La2Ir4ZnGe3 (No. 115), neutral vacancy on the Ir sublattice (site 1 of 3), 30-atom cell, μ_i = μ_i(pure element) by r²SCAN -> defect formation energy 1.59 eV
Sr3Zn2Al7 (No. 12) by r²SCAN -> density of states N(E) averaged over approximately E_F ± 0.4 eV 0.338 states/eV per atom
SrPt2B (No. 153), C-for-B substitution, on 1 of 9 sublattice sites by r²SCAN -> density of states N(E) averaged over approximately E_F ± 0.4 eV 0.327 states/eV per atom
Ge2SnF8 (No. 12), O-for-F substitution (site 3 of 3), on 1 of 24 sublattice sites by rVV10 (remark: doubtful: differences from other cells or methods may come from unequal k-meshes, smearings or other settings) -> maximum local spin moment 0.177 Bohr magnetons
In3Ga4PAs6 (No. 8) by HSE -> calculated maximum bandgap in the neighbourhood of the Fermi energy 0.615 eV, calculated gap between the highest occupied and lowest unoccupied levels 0.615 eV
Ba2GeO4 (I4/mmm), (001) surface, 6.5 Å film by MACE-MPA-0 (machine-learned potential) -> surface energy 0.42 J/m^2
FrAt (No. 221), neutral interstitial Fr, simulation box of 32 atoms by GGA-PBEsol (remark: doubtful: the moment doesn't fit the electron count, so bands are partly filled on this k-mesh) -> total spin magnetic moment of the cell 0.504 Bohr magnetons, maximum local spin moment 0.016 Bohr magnetons
AuBiTe, thin film exposing the (001) face, thickness t ≈ 10 Å (ordered-cell indices), In substitution at the outermost Bi sites by HISS (remark: doubtful: so small a gap may close between the k-points) -> calculated band gap 0.05 eV
Pd8AgZn2 (No. 71), (010)-oriented surface, d_slab = 10.3 Å by optB88-vdW -> density of states N(E) averaged over approximately E_F ± 0.2 eV 1.073 states/eV per atom
Cu6InSn (P-6m2), (11-20) surface, 8.1 Å film by HISS (remark: doubtful) -> density of states N(E) averaged over approximately E_F ± 0.2 eV 0.228 states/eV per atom
HfTa4Si3 (I4/mcm) by PET-OMat-S (machine-learned potential) -> formation energy from the elements -0.53 eV per atom
NbAuAl (No. 107), neutral vacancy on the Au sublattice, simulation box of 27 atoms by HSE -> density of states N(E) averaged over approximately E_F ± 0.4 eV 0.390 states/eV per atom
SnS2 (R-3m), Ag substituting for Sn (site 1 of 2), 1 in 12 by rVV10 (remark: doubtful: the moment doesn't fit the electron count, so bands are partly filled on this k-mesh) -> total spin magnetic moment of the cell 0.778 Bohr magnetons, maximum local spin moment 0.135 Bohr magnetons
pyrite-type PbO2 (No. 205), Ni-for-Pb substitution, on 1 of 8 sublattice sites by HSE03 -> calculated maximum bandgap in the neighbourhood of the Fermi energy 0.439 eV, calculated gap between the highest occupied and lowest unoccupied levels 0.439 eV [lab value: undoped PbO2 (β, P42/mnm): optical gap 1.7 eV]
LiI (Fm-3m), Se substituting for I, 1 in 27 by PET-OMat-S (machine-learned potential) -> substitutional energy 0.59 eV
LuSBr (No. 59), neutral H interstitial defect, simulation box of 24 atoms by GGA-PBEsol -> total spin magnetic moment of the cell 1 Bohr magnetons, maximum local spin moment 0.284 Bohr magnetons
Zr3Ni4Si4 (Immm), Ti substituting for Zr (12-fold site), 1 in 9 by HSE -> substitutional energy 0.49 eV
Hf5S6Se2Te2 (Cm), neutral S vacancy (site 3 of 6), 30-atom cell, from the pure elements by r²SCAN+D3(BJ) -> defect formation energy 4.55 eV
Mo5Ir4Rh (No. 123) by PET-OMAD-S (machine-learned potential) -> formation energy from the elements -0.27 eV per atom
Rb2LiAlH6 (No. 225) by DFT-LDA -> calculated maximum bandgap in the neighbourhood of the Fermi energy 2.147 eV, calculated gap between the highest occupied and lowest unoccupied levels 2.147 eV
CuNiAl4Ru4 (P4/m) by DFT-LDA (remark: doubtful: it includes the strain energy of another functional's geometry) -> formation energy from the elements -0.42 eV per atom
Sr3Ta4O12 (No. 204), neutral vacancy on the Ta sublattice, 38-atom cell, μ_i = μ_i(pure element) by DFT-LDA (remark: doubtful: it includes the strain energy of another functional's geometry) -> defect formation energy 7.48 eV
Pb8SSe6Te (No. 65), neutral Te-on-Pb antisite (next to 6 Se), simulation box of 32 atoms by TPSS (remark: doubtful) -> total spin magnetic moment of the cell 0.445 Bohr magnetons, maximum local spin moment 0.152 Bohr magnetons
Ca2PN3 (No. 64), (001)-oriented surface, d_slab = 5.6 Å by HSE -> ⟨d_NN⟩ 1.855 Å, distance between the top and bottom atomic planes of the slab 4.409 Å, min. internuclear distance 1.595 Å
Sn3Ge5Se5Te3 (Cm), neutral Se vacancy (site 1 of 4), 32-atom cell, from the pure elements by DFT-LDA (remark: doubtful: it includes the strain energy of another functional's geometry) -> defect formation energy 2.10 eV
Sc2ZrN3 (No. 71), (001)-oriented surface, d_slab = 19.1 Å by GGA-PBEsol -> work function φ 2.27 eV
Al3PAs2 (No. 186), (10-10)-oriented surface, d_slab = 6.9 Å by HSE -> calculated min. direct gap 2.485 eV
Al3BN2P2 (No. 156), (11-20)-oriented surface, d_slab = 6.6 Å by PET-MAD-S 1.6 (machine-learned potential) -> surface energy 0.75 J/m^2
TiHf2NbC4 (No. 160) by r²SCAN+SOC -> density of states N(E) averaged over approximately E_F ± 0.2 eV 0.225 states/eV per atom
Mo3Cu (No. 223) by AM05 -> calculated band gap 0.00 eV
Pt7Cu4 (No. 2), (010)-oriented surface, d_slab = 4.6 Å by vdW-DF-cx (remark: doubtful: it includes the strain energy of another functional's geometry) -> surface energy 2.54 J/m^2
Al4B2N2As3P (No. 1) by HSE -> average distance from As to the nearest atom 2.125 Å